Computed values

ludwigite-type Ni2FeO2(BO3), (2 0 1) surface, terminated by half a plane of Ni over 5 O, from the bulk band edges
functional: r2SCAN+U
electron affinity: 4.09 eV

strontium sulfoapatite (Sr10(PO4)6S), (0001) surface, terminated by Sr over 3 O, from the bulk band edges
functional: r²SCAN
electron affinity: 0.15 eV

AgCuInGaTe4 [I-4], (1 1 0) surface, terminated by CuInTe2 over Te, from the bulk band edges
functional: r2SCAN+rVV10
electron affinity: 4.37 eV

Ba3Si2B6O16 [P-1], (0 1 0) surface, terminated by Ba over O, from the bulk band edges
functional: HSE06
electron affinity: -1.34 eV